DFT results

crystal  space group  method  magnetic moment [μB/atom]
B1 Hf1 In1 Ir6  F$\bar{4}$3m, cubic  r²SCAN  0.0
orthorhombic antiperovskite Ca$_{3}$SiO  Pnma, orthorhombic  HSE06  0.0
CuAu-type InGaP$_{2}$  -  HSE06  0.0
Hg1 Os5 Ti6  P4/mmm, tetragonal  r²SCAN  0.0
P1 Se1 Sn2  R$\bar{3}$m, rhombohedral  r²SCAN  0.0
Al1 La1 S3  Pnma, orthorhombic  r²SCAN  0.0
Be1 Cd4 S5  I$\bar{4}$, tetragonal  r²SCAN  0.0
TiSiC2  P3m1  r²SCAN  0.0
Al5 Ba2 O16 Rb1 Si3  P1, triclinic  r²SCAN  0.0
Ca1 Mg1 S4 Sn2  R$\bar{3}$m, rhombohedral  r²SCAN+rVV10  0.0
CaBi2O4  C2/m  r²SCAN  0.0
Mn2 O6 Pt1  P$\bar{3}$1m, trigonal  r²SCAN+U  0.0
Al1 Ge2 Ta5  I4/mcm, tetragonal  r²SCAN  0.0
Ba1 O8 Sn1 W2  P2$_{1}$, monoclinic  r²SCAN+rVV10  0.0
K1 Nb1 O6 W1  P2, monoclinic  r²SCAN+U  0.0
Cr1 F2  P4$_{2}$/mnm, tetragonal  HSE06  0.0